DFT results

r2SCAN predicts that orthorhombic Hf6MnIr5 (Immm) has a CIE 1976 lightness of 73, a CIE a* of 4, a yellowness (b*) of 3 and a C* of 5.
r2SCAN predicts that cubic MoMnFe4 (F-43m) has a CIE 1976 lightness of 82, a CIE a* of 1, a yellowness (b*) of 3 and a C* of 3.
r2SCAN gives orthorhombic AgZr6N4 (Cmcm) a CIE 1976 lightness of 79, a CIE a* of 0.00, a yellowness (b*) of 6 and a C* of 6.
r2SCAN predicts that hexagonal Mg2NiGe (P6_3/mmc) has a CIE 1976 lightness of 77, a CIE a* of 2, a yellowness (b*) of 0.00 and a C* of 2.
r2SCAN predicts that monoclinic Hf4Ni2Al5 (P2/m) has a CIE 1976 lightness of 78, a CIE a* of 1, a yellowness (b*) of 0.00 and a C* of 1.
r²SCAN+rVV10 gives SrCaSn2As2 (P4mm) a CIE 1976 lightness of 72, a CIE a* of 0.00, a yellowness (b*) of 10 and a C* of 10.
r2SCAN predicts that cubic Pd5Cu5B2 (F-43m) has a CIE 1976 lightness of 81, a CIE a* of 2, a yellowness (b*) of 3 and a C* of 4.
r2SCAN predicts that hexagonal TbPtIn (P-62m) has a CIE 1976 lightness of 76, a CIE a* of -2, a yellowness (b*) of 0.00 and a C* of 2.